r2SCAN run on tetragonal TiPd4Al5 intermetallic in P4/mmm, No. 123 finished: wavelength (dip in reflectance) = 420 nm, reflectance (dip in reflectance) = 34 %
r2SCAN run on NbMo in Pm-3m finished: wavelength (dip in reflectance) = 530 nm, reflectance (dip in reflectance) = 53 %
r2SCAN run on LaPt2GeSi in P4/nmm finished: wavelength (dip in reflectance) = 530 nm, reflectance (dip in reflectance) = 41 %
r2SCAN run on VFeRu2 in Fm-3m finished: wavelength (dip in reflectance) = 430 nm, reflectance (dip in reflectance) = 63 %
r²SCAN+U+rVV10 run on cubic rubidium nickel bromide (Rb2NiBr6) in Fm-3m, No. 225 finished: wavelength (dip in reflectance) = 750 nm, reflectance (dip in reflectance) = 2 %
r2SCAN run on cubic scandium zinc silicide (Sc6Zn23Si) in Fm-3m, No. 225 finished: wavelength (dip in reflectance) = 510 nm, reflectance (dip in reflectance) = 51 %
r2SCAN run on tetragonal nickel palladium antimonide (NiPdSb) in P4/nmm, No. 129 finished: wavelength (dip in reflectance) = 470 nm, reflectance (dip in reflectance) = 40 %